Q: What does rev-vdW-DF2 give for a neutral Si-on-S antisite (Si$_\text{S}$) (5-fold site) in Ca$_2$SiS$_4$ [Ama2] (28-atom cell) (remark: doubtful)?
A: The calculated widest gap in the density of states around E$_F$ is 1.081 eV.

Task: estimate the HSE result for substitutional Si on the Li site (Si$_\text{Li}$) (site 3 of 3) in Li$_7$TaO$_6$ [R3] (3.57% Si).
Answer: calculated widest gap in the density of states around E$_F$ 2.509 eV, calculated E$_{gap}$ (HOMO-LUMO) 1.820 eV and total magnetic moment per cell 1 μB

Q: What does HSE06+D3(BJ) give for ordered Sn$_{0.8}$Ge$_{0.2}$Se$_2$ [P$\bar{3}$m1]?
A: The calculated widest gap in the density of states around E$_F$ is 0.781 eV and the calculated E$_{gap}$ (HOMO-LUMO) is 0.781 eV.

Q: What does HSE give for KSnF$_3$ [P2$_1$/m]?
A: The calculated widest gap in the density of states around E$_F$ is 4.640 eV and the calculated E$_{gap}$ (HOMO-LUMO) is 4.640 eV.

Task: estimate the DD-r2SCANH result for substitutional Rh on the Ag site (Rh$_\text{Ag}$) in AgInTe$_2$ [I$\bar{4}$2d] (1 in 10) (remark: doubtful).
Answer: calculated widest gap in the density of states around E$_F$ 0.402 eV
In experiments on undoped AgInTe2 (I-42d), the band gap is 1.0 eV (approximate).

Q: What does HSE give for S substituting for P (site 1 of 2) in Mg2Si2P3As [C2] (16.7% S)?
A: The calculated widest gap in the density of states around E$_F$ is 1.425 eV and the calculated E$_{gap}$ (HOMO-LUMO) is 0.000 eV.

Q: What does TPSSh give for substitutional Sn on the Si site (Sn$_\text{Si}$) (site 1 of 3) in breyite (CaSiO$_3$) [P$\bar{1}$] (1 in 6)?
A: The calculated widest gap in the density of states around E$_F$ is 4.738 eV and the calculated E$_{gap}$ (HOMO-LUMO) is 4.738 eV.

Task: estimate the r2SCAN+rVV10 result for FeAsO$_4$ [P$\bar{1}$].
Answer: calculated widest gap in the density of states around E$_F$ 2.037 eV and calculated E$_{gap}$ (HOMO-LUMO) 2.037 eV

Q: What does r2SCAN+SOC give for HgZn$_2$S$_3$ [Pmm2]?
A: The calculated widest gap in the density of states around E$_F$ is 1.313 eV and the calculated E$_{gap}$ (HOMO-LUMO) is 1.313 eV.

Q: What does HSE12 give for S substituting for O in FrBe2BO3F2 [R32] (1 in 12) (remark: doubtful: the cell isn't fully relaxed)?
A: The calculated widest gap in the density of states around E$_F$ is 5.901 eV and the calculated E$_{gap}$ (HOMO-LUMO) is 5.901 eV.

Task: estimate the HSE result for Ni$_2$GeO$_4$ [Fd$\bar{3}$m].
Answer: calculated widest gap in the density of states around E$_F$ 3.782 eV, calculated E$_{gap}$ (HOMO-LUMO) 3.782 eV and largest single-site spin moment (m$_{max}$) 1.740 μB
In the lab, it shows an ordered moment of 2.2 μB (spinel, for Ni, neutron diffraction).

Task: estimate the revPBE0 result for a neutral Si-site vacancy (V$_\text{Si}$) in Tl$_2$HgSiTe$_4$ [I$\bar{4}$2m] (32-atom cell).
Answer: calculated widest gap in the density of states around E$_F$ 1.749 eV and calculated E$_{gap}$ (HOMO-LUMO) 1.749 eV

Task: estimate the GW (G0W0 from r2SCAN) result for a neutral As-on-P antisite (site 1 of 2) in Al7P4As3 [P1] (28-atom cell).
Answer: calculated widest gap in the density of states around E$_F$ 2.229 eV and calculated E$_{gap}$ (HOMO-LUMO) 2.229 eV

Q: What does HSE give for Zn substituting for Mg in Li2CaMgCl6 [R3] (1 in 4)?
A: The calculated widest gap in the density of states around E$_F$ is 6.229 eV and the calculated E$_{gap}$ (HOMO-LUMO) is 6.229 eV.

Task: estimate the HISS result for S substituting for F (S_F) in RhNaFr2F6 [#225] (substituted fraction x = 1/18) (remark: doubtful).
Answer: calculated widest gap in the density of states around E$_F$ 2.079 eV, total magnetic moment per cell 1 μB and largest single-site spin moment (m$_{max}$) 0.588 μB

Task: estimate the GAM result for Cs2H2Hg3OI8 [P1].
Answer: calculated widest gap in the density of states around E$_F$ 1.763 eV and calculated E$_{gap}$ (HOMO-LUMO) 1.763 eV

Task: estimate the HSE result for substitutional I on the Te site (I$_\text{Te}$) (next to 4 Cd) in ordered Mg$_{0.25}$Cd$_{0.75}$Te [Pmm2] (25% I).
Answer: calculated widest gap in the density of states around E$_F$ 1.522 eV and calculated E$_{gap}$ (HOMO-LUMO) 0.000 eV

Task: estimate the HSE result for Ga$_2$Se$_2$Te [I4$_1$md].
Answer: calculated widest gap in the density of states around E$_F$ 2.636 eV and calculated E$_{gap}$ (HOMO-LUMO) 2.636 eV

Q: What does HSE give for Cr substituting for Sc in thortveitite (Sc2Si2O7) [C2/m] (1 in 8)?
A: The calculated widest gap in the density of states around E$_F$ is 5.267 eV, the calculated E$_{gap}$ (HOMO-LUMO) is 5.267 eV, the total magnetic moment per cell is 3 μB and the largest single-site spin moment (m$_{max}$) is 2.641 μB.

Q: What does HSE give for a neutral Al-site vacancy (V$_\text{Al}$) (site 1 of 2) in Sc$_2$GaAl$_2$N$_5$ [R3m] (40-atom cell)?
A: The calculated widest gap in the density of states around E$_F$ is 0.929 eV and the calculated E$_{gap}$ (HOMO-LUMO) is 0.000 eV.

Q: What does r²SCAN give for Sb substituting for Hg in HgZnSSe [P2221] (1 in 8)?
A: The calculated widest gap in the density of states around E$_F$ is 1.006 eV and the calculated E$_{gap}$ (HOMO-LUMO) is 0.000 eV.

Task: estimate the DD-r2SCANH result for substitutional Cu on the Ni site (Cu$_\text{Ni}$) in CdI2-type NiO$_2$ (1 in 9) (remark: doubtful).
Answer: calculated widest gap in the density of states around E$_F$ 0.742 eV

Task: estimate the LC-ωPBE+SOC result for a neutral Cd-on-Hg antisite (site 2 of 4) in CdHg4S2Se3 [Imm2] (30-atom cell).
Answer: calculated widest gap in the density of states around E$_F$ 4.671 eV and calculated E$_{gap}$ (HOMO-LUMO) 4.671 eV

Q: What does HSE give for substitutional Pt on the Sn site (Pt$_\text{Sn}$) in Ca$_2$SnO$_4$ [Pbam] (1 in 4)?
A: The calculated widest gap in the density of states around E$_F$ is 3.586 eV and the calculated E$_{gap}$ (HOMO-LUMO) is 3.586 eV.
As measured, undoped Ca2SnO4 (Pbam) has a band gap of 5.05 eV.

Q: What does HSE give for substitutional Ta on the Bi site (Ta$_\text{Bi}$) in Bi$_2$Si$_3$O$_9$ [P6$_3$/m] (1 in 4)?
A: The calculated widest gap in the density of states around E$_F$ is 3.205 eV and the calculated E$_{gap}$ (HOMO-LUMO) is 3.205 eV.

Task: estimate the HSE result for a neutral Cs vacancy (8-fold site) in Cs4SrSn3Se9 [R3] (34-atom cell).
Answer: calculated widest gap in the density of states around E$_F$ 2.240 eV, calculated E$_{gap}$ (HOMO-LUMO) 0.194 eV, total magnetic moment per cell 1 μB and largest single-site spin moment (m$_{max}$) 0.252 μB

Task: estimate the HSE result for CuFeI$_4$ [C2].
Answer: calculated widest gap in the density of states around E$_F$ 1.815 eV, calculated E$_{gap}$ (HOMO-LUMO) 1.815 eV and largest single-site spin moment (m$_{max}$) 3.814 μB

Task: estimate the r²SCAN result for a neutral Cu-site vacancy (V$_\text{Cu}$) in CsLiCu$_2$Br$_4$ [I222] (32-atom cell) (remark: doubtful: the moment doesn't fit the electron count, so bands are partly filled on this k-mesh).
Answer: calculated widest gap in the density of states around E$_F$ 2.870 eV and calculated E$_{gap}$ (HOMO-LUMO) 0.000 eV

Task: estimate the GW (G0W0 from HSE06) result for substitutional Te on the Si site (Te$_\text{Si}$) in Ba$_3$SiO$_5$ [I4/mcm] (1 in 4).
Answer: calculated widest gap in the density of states around E$_F$ 4.391 eV and calculated E$_{gap}$ (HOMO-LUMO) 4.391 eV

Q: What does HSE give for K$_3$MoO$_3$F$_3$ [R3]?
A: The calculated widest gap in the density of states around E$_F$ is 5.729 eV and the calculated E$_{gap}$ (HOMO-LUMO) is 5.729 eV.

Q: What does DD-r2SCANH give for substitutional Bi on the Si site (Bi$_\text{Si}$) in KLaSiSe$_4$ [P2$_1$] (1 in 4)?
A: The calculated widest gap in the density of states around E$_F$ is 1.563 eV, the calculated E$_{gap}$ (HOMO-LUMO) is 1.488 eV, the total magnetic moment per cell is 1 μB and the largest single-site spin moment (m$_{max}$) is 0.276 μB.

Q: What does HSE give for substitutional In on the Al site (In$_\text{Al}$) in pseudobrookite-type Al$_2$TiO$_5$ (1 in 12)?
A: The calculated widest gap in the density of states around E$_F$ is 4.855 eV and the calculated E$_{gap}$ (HOMO-LUMO) is 4.855 eV.